Computed values

Compound	Symmetry	Functional	Result
Be4 C3 Zr1	R-3m, rhombohedral	DFT (PBE)	density 4.01 g/cm³; energy above competing phases 54 meV/atom; cohesive energy 5.92 eV/atom; states at Fermi level 0.08 per eV per atom
Cu1 Ga1 Se4 Zn2	Pmn2_1, orthorhombic	r2SCAN+rVV10	density 5.47 g/cm³; cohesive energy 3.35 eV/atom
F3 Na1 Ni1	R3, rhombohedral	DFT (r2SCAN)	density 4.01 g/cm³; energy above competing phases 17 meV/atom; cohesive energy 4.23 eV/atom
Li7 S11 Sb3	P1, triclinic	DFT (r2SCAN)	density 2.62 g/cm³; energy above competing phases 58 meV/atom; cohesive energy 3.29 eV/atom
Bi1 Cl6 Tl3	P4_2/m, tetragonal	r2SCAN+rVV10	density 5.92 g/cm³; energy above competing phases 11 meV/atom; cohesive energy 3.00 eV/atom
Cs3K2Os2O11	P1	DFT (r2SCAN)	density 4.65 g/cm³; cohesive energy 4.30 eV/atom
Ni2 Se3 Ta1	P2_1/m, monoclinic	r2SCAN+rVV10	density 7.71 g/cm³; energy above competing phases 14 meV/atom; cohesive energy 4.98 eV/atom; states at Fermi level 0.47 per eV per atom
Ti2B2N	R-3m	DFT (PBE)	density 4.84 g/cm³; energy above competing phases 66 meV/atom; cohesive energy 6.93 eV/atom; states at Fermi level 0.38 per eV per atom